Computed values

When tetrakis(ethylmethylamido)hafnium adsorbed on bare Pnma-NiSi(010) (b < a, c) (2.26 nm² cell) is calculated with r²SCAN+rVV10 (remark: the slab has a lower form), the shortest distance from the molecule's N to the surface's Si is 1.90 Å, the shortest distance from the molecule's N to the surface's Ni is 2.05 Å, the elongation of the molecule's most stretched Hf-N bond on adsorption is 10 % and the net Bader charge of the adsorbed molecule is -0.33 e.